[dielectric-dependent PBE0] a-P0.7La0.3O2.2 on a 4H-SiC substrate (remark: a learned potential made the glass): theoretical gate dielectric bandgap = 8.748 eV